r2SCAN+U+rVV10 run on RbZn2MnCl8 (P-1) finished: n(Cl 3p) per atom summed over filled states = 5.6, occupied Cl 3p band center relative to the valence band maximum = -2.04 eV
r2SCAN meta-GGA run on Li3LaBi2 (P-3m1) finished: n(La 5d) per atom summed over filled states = 1.9, n(La 4f) per atom summed over filled states = 0.2, occupied La 4f band center relative to the valence band maximum = -1.19 eV, n(Bi 6s) per atom summed over filled states = 1.7, occupied Bi 6s band center relative to the valence band maximum = -10.48 eV, n(Bi 6p) per atom summed over filled states = 4.3
r2SCAN+rVV10 run on NbBeBi (Cmcm) finished: n(Nb 4d) per atom summed over filled states = 4.2, occupied Nb 4d band centre relative to EF = -2.25 eV, n(Bi 6s) per atom summed over filled states = 1.8, occupied Bi 6s band centre relative to EF = -10.66 eV, n(Bi 6p) per atom summed over filled states = 3.1, occupied Bi 6p band centre relative to EF = -2.87 eV
r2SCAN+rVV10 run on Y2AlSb (Amm2) finished: n(Y 4d) per atom summed over filled states = 2.2, occupied Y 4d band centre relative to EF = -1.90 eV, n(Al 3p) per atom summed over filled states = 2.3, occupied Al 3p band centre relative to EF = -2.30 eV, n(Sb 5s) per atom summed over filled states = 1.4, occupied Sb 5s band centre relative to EF = -10.37 eV
r2SCAN meta-GGA run on Ti5Sn (P-62m) finished: n(Ti 3d) per atom summed over filled states = 2.9, occupied Ti 3d band centre relative to EF = -1.34 eV, n(Sn 5s) per atom summed over filled states = 1.4, occupied Sn 5s band centre relative to EF = -8.49 eV, n(Sn 5p) per atom summed over filled states = 3.3, occupied Sn 5p band centre relative to EF = -3.39 eV
r2SCAN meta-GGA run on Sr2BiGaO6 (P21/c) finished: n(Bi 6s) per atom summed over filled states = 1.0, occupied Bi 6s band center relative to the valence band maximum = -8.77 eV, n(Bi 6p) per atom summed over filled states = 1.1, occupied Bi 6p band center relative to the valence band maximum = -3.92 eV, n(Ga 4s) per atom summed over filled states = 0.5, occupied Ga 4s band center relative to the valence band maximum = -5.88 eV
r2SCAN meta-GGA run on AcGeBO5 (P3121) finished: n(Ac 6d) per atom summed over filled states = 1.0, occupied Ac 6d band center relative to the valence band maximum = -2.67 eV, n(Ac 5f) per atom summed over filled states = 0.4, occupied Ac 5f band center relative to the valence band maximum = -2.19 eV, n(Ge 4s) per atom summed over filled states = 0.5, occupied Ge 4s band center relative to the valence band maximum = -7.11 eV
r2SCAN meta-GGA run on Fe4Rh4Pt5 (I4/m) finished: n(Fe 3d) per atom summed over filled states = 6.4, occupied Fe 3d band centre relative to EF = -3.71 eV, n(Rh 4d) per atom summed over filled states = 8.3, occupied Rh 4d band centre relative to EF = -2.62 eV, n(Pt 5d) per atom summed over filled states = 9.0, occupied Pt 5d band centre relative to EF = -3.74 eV